Calculated properties

Crystal  System  Method  Remark  Result
alpha-quartz silica  Zr_Si–V_Si, charge 0, atom: O with 1 Si at 1.60 Å and 1 Zr at 2.07 Å, 1.7 Å from the defect  r2SCAN ΔSCF  such values missed their lab check  O 1s binding energy shift with respect to the pristine bulk -1.97 eV; O 1s initial-state CLS vs. defect-free bulk -1.26 eV; final-state contribution to the O 1s core-level shift relative to the perfect crystal -0.71 eV
single nickel atom on free-standing graphene with a V2(555-777) defect  -  HSE06+rVV10 on r2SCAN+rVV10 geometries  the same calculation in r2SCAN+rVV10 missed its lab check  adsorption energy at the most stable site, relative to the isolated atom (positive = bound) 1.98 eV; saddle-point energy for passing through, measured from the free-atom limit 0.90 eV; ΔE_min (ref. adatom on pristine sheet) -1.42 eV; energy at the through-sheet saddle point with respect to an adatom on the defect-free sheet 1.47 eV
intermediate complex in the ligand exchange IrCl₃ + Al(CH₃)₃ → Ir(CH₃)Cl₂ + Al(CH₃)₂Cl in the gas phase  triplet, with both the old and the new bonds, off the path  ωB97X-D3(BJ)  -  d(Ir–Cl) for the bond broken by the reaction 2.36 Å; Mayer bond index of the Ir-Cl bond that the reaction cleaves 0.56; d(Al–C) for the bond broken by the reaction 2.32 Å; Mayer bond index of the Al-C bond that the reaction cleaves 0.41; r(Ir–C) for the bond made in the reaction 2.12 Å; iridium-carbon bond order from Mayer analysis for the bond that the reaction forms 0.72
bare Mo(110)  one impact of a neutral 35 eV Ar atom, incident along the normal, on a line that passes 0.87 Å from Mo at the top and 0.84 Å from Mo 2.1 Å below the top, slab at 0 K, depths below the host's highest atom, negative above it  r2SCAN molecular dynamics  one trajectory, not a mean  kinetic energy of the target slab 137.7 fs into the simulation 5.03 eV; kinetic energy of the target slab 179.3 fs into the simulation 6.74 eV
O-vacancy defect in an a-In-Ga-O film composition of In:Ga = 3:1 (atomic)  realization no. 5 of the 180-atom cell  HSE06 (relaxed in HSE06)  a learned potential made the glass; not checked against measurements; the RPA puts such levels lower in energy; corrected for the glass's own relaxation  thermodynamic (+2/0) level measured downwards from the conduction band minimum, with the site optimized separately for each charge state -0.66 eV
reactant-side complex (MoOF₄ + C₆H₅OH → MoO(OC₆H₅)F₃ + HF, gas phase)  singlet; second reactant: a molecular model of a phenolic hydroxyl; surface modeled: an oxidised carbon mask, or a resist  ωB97X-D3(BJ)  -  r(H–F) for the bond made in the reaction 2.45 Å; hydrogen-fluorine bond order from Mayer analysis for the bond that the reaction forms 0.00
titanium nitride  vanadium replacing titanium  RPBE  not checked against measurements  Ω_rel -1.4 Å³; local magnetic moment on the solute atom 1.0 μB; defect-induced magnetic moment change ΔM 0.9 μB; formation energy sensitivity to equibiaxial tensile strain in the (001) plane, ∂E_form/∂ε 35 meV/%; slope of defect formation energy vs. axial tensile strain, uniaxial stress in the [100] direction 14 meV/%
freestanding Hf₀.₅Zr₀.₅O₂ membrane with (001) faces and 4 cation layers, derived from the antipolar orthorhombic Pbca polymorph  hkl relative to a 10.0 Å × 5.2 Å × 5.1 Å cell, alternating Hf and Zr cation planes, unpassivated  one-shot HSE06 on r2SCAN+rVV10 orbitals and geometries  not checked against measurements; the k-mesh can miss a band edge  two-surface average ionization energy (IE) 7.84 eV; EA (average of both surfaces) 2.71 eV; calculated VBM–CBM gap (counting any surface states) 5.14 eV
ruthenium (0001) surface with adsorbed PF₃  periodic surface cell of 1.02 square nanometres  harmonic free energies on r2SCAN+rVV10//rev-vdW-DF2  rough, and ignores reactions  equilibrium θ under PF₃ (10 Pa, 200 °C) 4.9 per nm²; equilibrium θ under PF₃ (10 Pa, 300 °C) 3.9 per nm²; equilibrium θ under PF₃ (10 Pa, 400 °C) 3.9 per nm²
polar orthorhombic (Pca21) HfO₂ with Lu on 6.25% of the cation sites and compensating vacancies on 1.56% of the O sites  stress-free, one Hf₃₀Lu₂O₆₃ SQS, homogeneous ferroelectric reversal, oxygen shifting across the cation planes via the Pbcm phase  DFT-LDA  not checked against measurements  energy barrier for polarization reversal 166.7 meV per formula unit; E_reversed − E_initial (dopants fixed in place) 2.3 meV per formula unit; switched charge density along c divided by two (Ps) 66.8 μC/cm2
amorphous indium gallium zinc oxide with an atomic ratio of In:Ga:Zn = 2:1:2  Zn atom (bonded to 4 O; 2.76 Å from the defect) at interstitial H (charge +1; as a hydroxyl; nearest metals In at 2.6 Å, In at 2.7 Å, Zn at 2.7 Å, Zn at 2.8 Å and Zn at 3.0 Å)  LAK on r2SCAN geometries  such values missed their lab check; a learned potential made the glass  ⁶⁷Zn quadrupole coupling C_Q (eQV_zz/h) -23.4 MHz
silicon-doped HfO₂ in the polar Pca2_1 phase, Si on 6.25% of cation sites  (001) epitaxial film, -1% biaxial strain, alloy modeled by one Hf₃₀Si₂O₆₄ SQS  r2SCAN+rVV10  not checked against measurements  calculated VBM–CBM gap (counting any defect levels) 4.90 eV
atomic N adlayer on the Si/Ti-terminated C54-TiSi₂(131) surface (a < b < c)  periodic surface cell of 1.11 square nanometres  RPBE//rev-vdW-DF2  not checked against measurements; the surface itself rearranges; lies above a mixture of thinner and denser layers in rev-vdW-DF2; may be far too high, as forms that rebuild the surface were set aside  mean formation energy per adsorbate at 15.4 per nm², against N₂(g) -0.63 eV
gaseous WCp⁻  triplet, anion of: (cyclopentadienyl)tungsten  B2GP-PLYP-D3(BJ)//ωB97X-D3(BJ)  a ground state's spin is unsure; spin-contaminated  electronic energy difference E(quintet) − E(triplet) 0.21 eV; electronic energy of the septet relative to the triplet 0.23 eV
Cu6/Cu(100)  lowest in energy among the flat-lying isomers  r2SCAN+rVV10  -  shortest Cu-Cu bond length in the cluster 2.46 Å; distance to the nearest surface Cu atom 2.40 Å; cluster charge by Bader (QTAIM) partitioning -0.12 e; total Hirshfeld spin moment of the cluster 0.0 μB; adhesion energy relative to the free cluster frozen in its supported geometry (positive = bound) 12.64 eV
CH₃C(N)N/CoAl(110) with mixed Al/Co termination  -  rev-vdW-DF2  -  net Bader charge of the adsorbate -2.10 e; adsorption-induced work function shift Δφ for a surface area of 0.91 nm² per adsorbate -0.52 eV; upper end of the adsorbate's harmonic vibrational spectrum 3036 cm⁻¹